Simulation summary

According to r2SCAN+rVV10, Al substituting for Ge in tetragonal manganese gallium germanide (MnGaGe) (space group P4/nmm) (1 in 8) (remark: doubtful: it includes the strain energy of another functional's geometry) has a substitution energy E_sub of -0.16 eV.

At the r2SCAN+SOC level, Sb substituting for Sn in fluorite-type PtSn2 (space group Fm-3m) (1 in 16) (remark: doubtful: it includes the strain energy of another functional's geometry) shows a substitution energy E_sub of 0.46 eV.

At the r2SCAN+rVV10 level, Sb substituting for Cu in CuBC4N4 (space group P-43m) (1 in 4) shows a substitution energy E_sub of 3.15 eV.

At the HSE06 hybrid DFT level, Mn substituting for Nb in rhombohedral chromium tantalum niobium carbide (CrTa2NbC4) (space group R3m) (1 in 4) (remark: doubtful: it includes the strain energy of another functional's geometry) shows a substitution energy E_sub of 2.79 eV.